With SevenNet-l3i5 (machine-learned potential), we obtain for BaIrRhO6 (space group P-31m) (remark: without LO-TO splitting) a highest-frequency Γ mode without LO–TO splitting of 588 cm-1. With SevenNet-l3i5 (machine-learned potential), we obtain for CdHg₄Se₂Te₃ (space group I4̄m2, no. 119) (remark: without LO-TO splitting) a highest-frequency Γ mode without LO–TO splitting of 143 cm-1. With PBEsol, we obtain for Ba₄Sn₂SO₇ (space group C2/m, no. 12) (remark: without LO-TO splitting) a highest-frequency Γ mode without LO–TO splitting of 614 cm-1. Calculations on SrPdSn₂ (space group Pnma, no. 62) with PET-OMAD-S (machine-learned potential) (remark: without LO-TO splitting) yield a highest-frequency Γ mode without LO–TO splitting of 175 cm-1. With PBEsol, we obtain for Mn₄C (space group Pm3̄m, no. 221) (remark: doubtful; without LO-TO splitting) a highest-frequency Γ mode without LO–TO splitting of 792 cm-1. With PBEsol, we obtain for RhCoCdAl (space group F4̄3m, no. 216) (remark: without LO-TO splitting) a highest-frequency Γ mode without LO–TO splitting of 266 cm-1. With PBEsol, we obtain for CsRbNaYCl₆ (space group F4̄3m, no. 216) (-1.6% biaxial strain parallel to (001)) (remark: without LO-TO splitting) a highest-frequency Γ mode without LO–TO splitting of 300 cm-1. With SevenNet-l3i5 (machine-learned potential), we obtain for Ca₂Ir₄InSi₃ (space group P4̄m2, no. 115) (remark: without LO-TO splitting) a highest-frequency Γ mode without LO–TO splitting of 417 cm-1.